| formula | space group | case | functional | remark | result |
|---|---|---|---|---|---|
| Hf2TiIrO8 | Cmm2 | (100) surface, 10.0 Å film | r²SCAN | - | magnetic moment per atom 0.08 μ_B/atom |
| Zr2CrWTa4C8 | P-1 | - | MACE-MPA-0 (machine-learned potential) | - | polycrystalline transverse sound velocity 4.060 km s⁻¹; Debye temperature derived from elastic moduli 599.4 K |
| Ge8SiC | Imm2 | - | HISS | - | electronic density of states near the Fermi level (within about 0.4 eV) 0.012 states/eV per atom |
| Ti6MoCo5 | Cmmm | - | vdW-DF-C09 | - | electronic density of states near the Fermi level (within about 0.4 eV) 0.944 states/eV per atom |
| MgScGa | P6_3/mmc | - | MACE-MPA-0 (machine-learned potential) | without LO-TO splitting | maximum zone-center phonon frequency (no LO-TO splitting) 306 1/cm |
| Zn2GeSiAs4 | I-4 | - | WC | - | electron effective mass m* 0.04 m_0 |
| rock salt indium monoarsenide | Fm-3m | - | GGA-PBEsol | - | electronic density of states near the Fermi level (within about 0.4 eV) 0.552 states/eV per atom |
| Cs2NaScH6 | - | (110)-oriented film, t ≈ 9 Å, outermost H atoms replaced with F | optB88-vdW | - | ionisation energy 5.43 eV |
| anti-ThCr2Si2-type La2BiO2 | - | hafnium substitutional on bismuth (HfBi), 11.1% Hf-doped | r²SCAN+SOC | - | electronic density of states near the Fermi level (within about 0.4 eV) 0.246 states/eV per atom |
| ZnCd7SeTe7 | Pmm2 | - | HSE | doubtful | Im(ñ) at 589 nm 0.231; Im(ñ) at 193 nm 1.868 |
| palladium ditelluride | P-3m1 | iridium substitutional on palladium (IrPd), 25% Ir-doped | LDA (VWN) | - | electronic density of states near the Fermi level (within about 0.4 eV) 0.443 states/eV per atom |
| ordered W0.5Mo1.5C | P2 | neutral carbon vacancy (VC) (site 4 of 4), 24 atoms per supercell | HSEsol | - | electronic density of states near the Fermi level (within about 0.4 eV) 0.438 states/eV per atom |
| BaAg3In (100) | I4mm | film 5.0 angstroms in thickness | GGA-PBEsol | - | electronic density of states near the Fermi level (within about 0.2 eV) 0.498 states/eV per atom |
| Ni3Fe2Co | P1 | - | BEEF-vdW | - | magnetic moment per atom 1.47 μ_B/atom |
| caesium tetraiodoferrate(III) | P2_1/c | - | DD-RSH-CAM | not the ground state | computed maximum gap around the Fermi energy 3.676 eV; computed E_LUMO − E_HOMO 3.676 eV; largest local magnetic moment (spin contribution) 4.285 μB |
| MnFeCo3Ni3 | C2/m | - | MACE-MPA-0 (machine-learned potential) | - | bulk modulus K 187 GPa |